| crystal | method | remark | log10 of an upper limit on the reaction probability per collision at 100 °C in the high-pressure limit | log10 of an upper limit on the reaction probability per collision at 200 °C in the high-pressure limit | log10 of an upper limit on the reaction probability per collision at 300 °C in the high-pressure limit | log10 of an upper limit on the reaction probability per collision at 400 °C in the high-pressure limit |
|---|---|---|---|---|---|---|
| Zr(OH)2F2 + H2O → Zr(OH)3F + HF (gas-phase protonolysis) | collision-limit rate theory on ωB97M-V//ωB97X-D3(BJ) | this method missed its lab check on rates; no saddle was found, and the real rate may be far lower | -7.0 | -5.5 | -4.5 | -3.8 |